Calculated properties

* Ta2WMoAs4 [Amm2]: PBEsol electronic DOS in a window of about ±0.2 eV centered on the Fermi energy 0.414 states/eV per atom, Hill-averaged shear modulus G_H 117.3 GPa, Young's modulus E in the Hill approximation 293.9 GPa, ν (Hill average) 0.252, aggregate compressional wave velocity V_P 5.456 km s⁻¹, isotropic aggregate V_S 3.140 km s⁻¹
* TaNiP (tantalum nickel phosphide) [P63/mmc], on the lattice of HfNiP: LDA (VWN) electronic DOS in a window of about ±0.2 eV centered on the Fermi energy 0.330 states/eV per atom, largest on-site spin moment 0.000 μB
* BaRu2AsP [I4mm]: PBEsol electronic DOS in a window of about ±0.2 eV centered on the Fermi energy 0.341 states/eV per atom, Hill-averaged shear modulus G_H 50.47 GPa, Young's modulus E in the Hill approximation 128.0 GPa, elastic tensor component C11 199.4 GPa, elastic tensor component C12 84.69 GPa, elastic tensor component C13 58.78 GPa
* Mo2IrRh [Cmmm]: LDA electronic DOS in a window of about ±0.2 eV centered on the Fermi energy 0.541 states/eV per atom, average band velocity magnitude at E_F 6.433 10⁵ m/s
* Au2GeSb [R-3m]: PBEsol electronic DOS in a window of about ±0.2 eV centered on the Fermi energy 0.432 states/eV per atom, average band velocity magnitude at E_F 10.64 10⁵ m/s, direction-averaged Drude plasma frequency 8.937 eV, bare in-plane plasma frequency ω_p,ab 9.168 eV, intraband plasma energy for polarisation parallel to the c axis 8.455 eV, product of resistivity and electron mean free path, averaged over directions 7.811 10⁻¹⁶ Ω m²
* Ti5Pt3 intermetallic [P-4m2]: LDA (VWN) electronic DOS in a window of about ±0.2 eV centered on the Fermi energy 0.791 states/eV per atom
* HfMnRuRh intermetallic [F-43m]: r2SCAN electronic DOS in a window of about ±0.2 eV centered on the Fermi energy 0.621 states/eV per atom, average band velocity magnitude at E_F 2.918 10⁵ m/s, spin polarization near the Fermi level 67.72 %, largest on-site spin moment 3.965 μB
* Nb7Au intermetallic [P4/mmm]: HSE06 electronic DOS in a window of about ±0.2 eV centered on the Fermi energy 0.671 states/eV per atom
* Mo3Au2 intermetallic [I4/mmm]: HSE06 electronic DOS in a window of about ±0.2 eV centered on the Fermi energy 0.479 states/eV per atom
* Lu2RuAgC (lutetium ruthenium silver carbide) [P4/mmm], on the lattice of La2RuAgC: vdW-DF2 electronic DOS in a window of about ±0.2 eV centered on the Fermi energy 0.585 states/eV per atom
* Mg3AgAl3Ge2 (magnesium silver aluminum germanide) [P-62m]: PBEsol electronic DOS in a window of about ±0.2 eV centered on the Fermi energy 0.311 states/eV per atom, Hill-averaged shear modulus G_H 37.30 GPa, Young's modulus E in the Hill approximation 95.41 GPa, elastic tensor component C11 129.9 GPa, elastic tensor component C12 51.82 GPa, elastic tensor component C13 36.69 GPa
* LuAgZn2 intermetallic [Fm-3m]: WC electronic DOS in a window of about ±0.2 eV centered on the Fermi energy 0.356 states/eV per atom, average band velocity magnitude at E_F 7.066 10⁵ m/s
* InSn7 intermetallic [I-42m]: LDA electronic DOS in a window of about ±0.2 eV centered on the Fermi energy 0.428 states/eV per atom
* TiMo2Ru intermetallic [I4/mmm]: PBEsol electronic DOS in a window of about ±0.2 eV centered on the Fermi energy 0.500 states/eV per atom, Hill-averaged shear modulus G_H 108.3 GPa, Young's modulus E in the Hill approximation 283.9 GPa, elastic tensor component C11 387.3 GPa, elastic tensor component C12 213.0 GPa, elastic tensor component C13 153.7 GPa
* Zr2InC (zirconium indium carbide) [R3m], on the lattice of Nb2InC: AM05 electronic DOS in a window of about ±0.2 eV centered on the Fermi energy 0.374 states/eV per atom, average band velocity magnitude at E_F 4.262 10⁵ m/s
* Al2Cu [Pmmm]: r2SCAN electronic DOS in a window of about ±0.2 eV centered on the Fermi energy 0.282 states/eV per atom